With PBEsol ΔSCF on r2SCAN+rVV10 geometries, we obtain for a surface Zr atom (bonded to 7 O, and to O of the adsorbate; 1.9 Å below the adsorbate-free surface's top heavy atom) beside reacted H2O2 (split into HO2 (on Zr) and H (on O)) on hydroxylated m-ZrO2(-111) at a bridging OH coverage of 4.5 nm⁻² (at a coverage of 0.75/nm²) (remark: its lab check passed, but had no case like this; its calibration, in a metal, may not carry over; other products may be lower; less sure for a transition metal in a compound) a binding energy E_b of the zirconium 3d5/2 level with respect to the vacuum level of the surface without adsorbates (calibrated to one measured line) of 186.00 eV.

With PBEsol ΔSCF on r2SCAN+rVV10 geometries, we obtain for a Zr atom (in C8H26N4Zr; bonded to 4 N, and to 2 O of the surface) of reacted Zr(NMe2)4 (turned into C8H26N4Zr (with H2 from the slab, on O)) on hydroxylated α-cristobalite SiO2(101) (single silanols, 4.9 OH/nm²) (at a coverage of 0.61/nm²) (remark: its lab check passed, but had no case like this; its calibration, in a metal, may not carry over; other products may be lower; less sure for a transition metal in a compound) a binding energy E_b of the zirconium 3d5/2 level with respect to the vacuum level of the surface without adsorbates (calibrated to one measured line) of 186.57 eV.